r2SCAN gives an In atom (bonded to 6 O at 2.08 to 2.36 Å) in a-In-Ga-O (cation ratio In:Ga = 1:5) (no defects, quench #4) (remark: such values missed their lab check, which had only other elements; a learned potential made the glass) a quadrupole coupling constant C_Q of ¹¹⁵In of -139 MHz and a quadrupole asymmetry parameter η of 0.49. LAK on r2SCAN geometries predicts that an In atom (bonded to 6 O; 3.37 Å from the defect) at an O vacancy (charge +2; the missing O was bonded to 3 In; nearest metals In at 2.0 Å, In at 2.1 Å, In at 2.2 Å, In at 3.4 Å and In at 3.6 Å) in a-In₂O₃ (remark: such values missed their lab check, which had only other elements; a learned potential made the glass) has a quadrupole coupling constant C_Q of ¹¹⁵In of -232 MHz. LAK on r2SCAN geometries predicts that an In atom (bonded to 5 O; 2.95 Å from the defect) at an O vacancy (charge +2; the missing O was bonded to 2 In and 2 Zn; nearest metals Zn at 2.3 Å, Zn at 2.3 Å, In at 2.7 Å, In at 3.0 Å and Zn at 3.0 Å) in a-In-Zn-O (cation ratio In:Zn = 1:2) (remark: such values missed their lab check, which had only other elements; a learned potential made the glass) has a quadrupole coupling constant C_Q of ¹¹⁵In of -143 MHz. LAK on r2SCAN geometries gives an In atom (bonded to 6 O; 2.92 Å from the defect) at interstitial H (charge +1; as a hydroxyl; nearest metals In at 2.5 Å, In at 2.6 Å, In at 2.8 Å, In at 2.9 Å and Ga at 3.1 Å) in amorphous phase of In-Ga-Zn-O with 2:3:1 cation stoichiometry (remark: such values missed their lab check, which had only other elements; a learned potential made the glass) a quadrupole coupling constant C_Q of ¹¹⁵In of 139 MHz. r2SCAN gives an In atom (bonded to 5 O and 1 H; to 6 O without the defect; 2.03 Å from the defect) at interstitial H (charge -1; as H on metal; nearest metals In at 1.9 Å, In at 2.0 Å, Zn at 2.7 Å, In at 2.9 Å and In at 3.5 Å) in a-In-Zn-O (cation ratio In:Zn = 5:1) (remark: such values missed their lab check, which had only other elements; a learned potential made the glass; usually not the lowest form at this charge; includes a lasting rearrangement of the glass) a quadrupole coupling constant C_Q of ¹¹⁵In of -99 MHz and a quadrupole asymmetry parameter η of 0.82. LAK on r2SCAN geometries predicts that an In atom (bonded to 5 O; 3.50 Å from the defect) at an O vacancy (charge 0; the missing O was bonded to 3 In; nearest metals In at 1.9 Å, In at 1.9 Å, In at 2.5 Å, In at 3.0 Å and Ga at 3.4 Å) in amorphous phase of In-Ga-Zn-O with 3:2:1 cation stoichiometry (remark: such values missed their lab check, which had only other elements; a learned potential made the glass) has a quadrupole coupling constant C_Q of ¹¹⁵In of 113 MHz. HSE06 on r2SCAN geometries gives an In atom (bonded to 5 O; 3.58 Å from the defect) at interstitial H (charge -1; as a hydroxyl; nearest metals In at 2.6 Å, In at 2.6 Å, Ga at 2.8 Å, Ga at 2.9 Å and In at 2.9 Å) in a-In-Ga-O (cation ratio In:Ga = 2:1) (remark: such values missed their lab check, which had only other elements; a learned potential made the glass; it may ionize in a larger cell; metals trap two of the electrons, and in HSE06 such forms are almost never as stable as charge +1; includes a lasting rearrangement of the glass; the sign means little, as η is near 1) a quadrupole coupling constant C_Q of ¹¹⁵In of -108 MHz. HSE06 on r2SCAN geometries predicts that an In atom (neighbours O at 2.04, 2.12, 2.14 and 2.36 Å; H at 1.81 Å; nearest metal In at 3.09 Å; 1.81 Å from the defect) at an O vacancy holding one H (charge +1; as H on metal; the missing O was bonded to 3 In; nearest metals In at 2.0 Å, In at 2.3 Å, In at 2.4 Å, In at 3.1 Å and In at 3.2 Å) in a-In-Zn-O (cation ratio In:Zn = 2:1) (remark: such values missed their lab check, which had only other elements; a learned potential made the glass; the structure isn't a minimum in HSE06) has a quadrupole coupling constant C_Q of ¹¹⁵In of -187 MHz and a quadrupole asymmetry parameter η of 0.64. HSE06 on r2SCAN geometries predicts that an In atom (bonded to 5 O at 2.08 to 2.28 Å) in a-In-Zn-O (cation ratio In:Zn = 1:5) (no defects, quench #3) (remark: such values missed their lab check, which had only other elements; a learned potential made the glass) has a quadrupole coupling constant C_Q of ¹¹⁵In of 370 MHz. LAK on r2SCAN geometries gives an In atom (bonded to 6 O; 2.52 Å from the defect) at interstitial H (charge -1; as a hydroxyl; nearest metals In at 2.5 Å, Ga at 2.7 Å, In at 2.8 Å, In at 2.8 Å and In at 3.1 Å) in a-In-Ga-O (cation ratio In:Ga = 3:1) (remark: such values missed their lab check, which had only other elements; a learned potential made the glass; metals trap two of the electrons, and in HSE06 such forms are almost never as stable as charge +1) a quadrupole coupling constant C_Q of ¹¹⁵In of -267 MHz. r2SCAN gives an In atom (bonded to 5 O and 1 H; to 5 O without the defect; 1.99 Å from the defect) at an O vacancy holding one H (charge -1; as H on metal; the missing O was bonded to 1 In and 2 Ga; nearest metals Ga at 1.6 Å, Ga at 1.6 Å, In at 2.3 Å, In at 3.4 Å and Ga at 3.6 Å) in amorphous In-Ga oxide (In:Ga = 1:1) (remark: such values missed their lab check, which had only other elements; a learned potential made the glass; metals trap two of the electrons, and in HSE06 such forms are almost never as stable as charge +1) a quadrupole coupling constant C_Q of ¹¹⁵In of -273 MHz and a quadrupole asymmetry parameter η of 0.59. LAK on r2SCAN geometries predicts that an In atom (neighbours O at 2.15, 2.18, 2.20, 2.23 and 2.27 Å; H at 1.96 Å; nearest metal Zn at 3.01 Å; 1.96 Å from the defect) at an O vacancy holding one H (charge +1; as H on metal; the missing O was bonded to 3 In; nearest metals In at 2.1 Å, In at 2.3 Å, In at 2.5 Å, Zn at 3.4 Å and In at 3.5 Å) in amorphous phase of In-Ga-Zn-O with 5:1:6 cation stoichiometry (remark: such values missed their lab check, which had only other elements; a learned potential made the glass) has a quadrupole coupling constant C_Q of ¹¹⁵In of 138 MHz and a quadrupole asymmetry parameter η of 0.18.